{"compound": "γ-Ge3N4", "space_group": "Fd-3m", "lab value": "Ge3N4 (phase not stated): formation enthalpy -61.9 kJ/mol (298 K)", "method": "PBEsol", "remark": "doubtful: it includes the strain energy of another functional's geometry", "E_f [eV/atom]": -0.14}
{"compound": "tetragonal BrCl2CsPb", "space_group": "P4/mmm, tetragonal", "method": "PBEsol", "E_f [eV/atom]": -1.49}
{"compound": "trigonal C2SiTa", "space_group": "P3m1, trigonal", "system": "P3m1 order with 12% unlike pairs", "method": "PET-OMAD-S (machine-learned potential)", "E_f [eV/atom]": -0.05}
{"compound": "PbAl2O4", "space_group": "Ama2", "method": "MS2", "remark": "doubtful: it includes the strain energy of another functional's geometry", "E_f [eV/atom]": -2.47}
{"compound": "hexagonal LaPPb", "space_group": "P-6m2, hexagonal", "method": "PBE", "E_f [eV/atom]": -0.51}
{"compound": "TaRu2Co", "space_group": "P4/mmm", "method": "MACE-MPA-0 (machine-learned potential)", "E_f [eV/atom]": -0.19}
{"compound": "YAgSi", "space_group": "P-62m", "method": "PBE", "E_f [eV/atom]": -0.64}
{"compound": "2H-silicon carbide", "space_group": "P63mc, hexagonal", "system": "started as wurtzite", "lab value": "SiC (phase not stated): formation enthalpy -65.3 kJ/mol, or -0.338 eV/atom (298 K)", "method": "revTPSS", "remark": "doubtful: it includes the strain energy of another functional's geometry", "E_f [eV/atom]": -0.36}
{"compound": "tetragonal ordered PbZr0.5Ti0.5O3", "space_group": "P4mm, tetragonal", "method": "PBE", "E_f [eV/atom]": -2.38}
{"compound": "cubic ordered LiBr0.5Cl0.5", "space_group": "Fd-3m, cubic", "method": "PBEsol+D3", "remark": "doubtful: it includes the strain energy of another functional's geometry", "E_f [eV/atom]": -1.88}
{"compound": "tetragonal AlAs3Ga2", "space_group": "I-4m2, tetragonal", "method": "MACE-MPA-0 (machine-learned potential)", "E_f [eV/atom]": -0.40}
{"compound": "monoclinic ordered ZnS0.25Se0.75", "space_group": "Cm, monoclinic", "system": "Cm order with 46% unlike pairs", "method": "PBE+D3(BJ)", "remark": "doubtful: it includes the strain energy of another functional's geometry", "E_f [eV/atom]": -0.71}
{"compound": "monoclinic Al4Pt3", "space_group": "C2/m, monoclinic", "method": "r2SCAN", "remark": "doubtful: it includes the strain energy of another functional's geometry", "E_f [eV/atom]": -0.91}
{"compound": "monoclinic CN2Zr3", "space_group": "C2/m, monoclinic", "method": "PET-OMat-S (machine-learned potential)", "E_f [eV/atom]": -1.56}
{"compound": "orthorhombic As2GaIn2P", "space_group": "Imm2, orthorhombic", "method": "PET-OMat-S (machine-learned potential)", "E_f [eV/atom]": -0.25}
{"compound": "OsSi", "space_group": "Pm-3m", "lab value": "OsSi (P213): formation enthalpy -65.2 kJ/mol (298 K)", "method": "PBE", "E_f [eV/atom]": -0.32}
{"compound": "tetragonal Ba2NbO6Ru", "space_group": "P4/mmm, tetragonal", "method": "PBE", "E_f [eV/atom]": -2.38}
{"compound": "monoclinic N3Sc2Y", "space_group": "C2/m, monoclinic", "method": "PET-OMat-S (machine-learned potential)", "E_f [eV/atom]": -1.86}
{"compound": "trigonal N2ScTi", "space_group": "P-3m1, trigonal", "method": "PBEsol", "E_f [eV/atom]": -2.03}
{"compound": "monoclinic InKP2S7", "space_group": "C2, monoclinic", "method": "optB88-vdW", "E_f [eV/atom]": -0.75}
{"compound": "tetragonal Ba2NbO6Sc", "space_group": "P4/mmm, tetragonal", "method": "PBE", "E_f [eV/atom]": -3.10}
{"compound": "monoclinic AlGaS3", "space_group": "Cm, monoclinic", "method": "SCAN", "remark": "doubtful: it includes the strain energy of another functional's geometry", "E_f [eV/atom]": -0.96}
{"compound": "orthorhombic Pb3STe2", "space_group": "Cmmm, orthorhombic", "method": "PBEsol", "E_f [eV/atom]": -0.37}
{"compound": "trigonal AuCuSn2", "space_group": "P-3m1, trigonal", "method": "r2SCAN", "remark": "doubtful: it includes the strain energy of another functional's geometry", "E_f [eV/atom]": -0.09}
{"compound": "tetragonal Ag3Ba2O6Y", "space_group": "P4/mmm, tetragonal", "method": "PW91", "remark": "doubtful: it includes the strain energy of another functional's geometry", "E_f [eV/atom]": -1.69}
{"compound": "rhombohedral BiGeSbTe4", "space_group": "R3m, rhombohedral", "method": "TPSS", "remark": "doubtful: it includes the strain energy of another functional's geometry", "E_f [eV/atom]": -0.01}
{"compound": "Pb2RuGeO6", "space_group": "I4/m", "method": "PBEsol", "E_f [eV/atom]": -1.21}
{"compound": "monoclinic ordered Hf0.375Ti0.625N", "space_group": "P2/m, monoclinic", "method": "LDA", "remark": "doubtful: it includes the strain energy of another functional's geometry", "E_f [eV/atom]": -2.15}
{"compound": "trigonal BaHgSb2Sr", "space_group": "P3m1, trigonal", "method": "PET-OMAD-S (machine-learned potential)", "E_f [eV/atom]": -0.79}
{"compound": "orthorhombic CuFeNi6", "space_group": "Cmmm, orthorhombic", "method": "SevenNet-0 (machine-learned potential)", "E_f [eV/atom]": 0.00}
{"compound": "monoclinic Cr3Ge5Y2", "space_group": "C2/c, monoclinic", "method": "PBE", "E_f [eV/atom]": -0.33}
{"compound": "monoclinic BiSbTe3", "space_group": "Cm, monoclinic", "method": "PBE+D3(BJ)", "E_f [eV/atom]": -0.18}